DFT results

La₂Rh₅ZnB₂ (space group P4/mbm, #127)
functional: r²SCAN
partial DOS of La 5d states at E<sub>F</sub> per eV and La atom: 0.20
partial DOS of La 4f states at E<sub>F</sub> per eV and La atom: 0.030
partial DOS of Rh 4d states at E<sub>F</sub> per eV and Rh atom: 0.33
partial DOS of Zn 3d states at E<sub>F</sub> per eV and Zn atom: 0.006
partial DOS of B 2p states at E<sub>F</sub> per eV and B atom: 0.22

Pt (space group P6<sub>3</sub>/mmc)
functional: r²SCAN
partial DOS of Pt 5d states at E<sub>F</sub> per eV and Pt atom: 1.67

Fe3SnGe (space group R-3m)
functional: r²SCAN
partial DOS of Fe 3d states at E<sub>F</sub> per eV and Fe atom: 0.71
partial DOS of Sn 5s states at E<sub>F</sub> per eV and Sn atom: 0.050
partial DOS of Sn 5p states at E<sub>F</sub> per eV and Sn atom: 0.26
partial DOS of Ge 4s states at E<sub>F</sub> per eV and Ge atom: 0.036
partial DOS of Ge 4p states at E<sub>F</sub> per eV and Ge atom: 0.44

Zn3Al (space group Pmmm)
functional: r²SCAN
partial DOS of Zn 3d states at E<sub>F</sub> per eV and Zn atom: 0.011
partial DOS of Al 3p states at E<sub>F</sub> per eV and Al atom: 0.30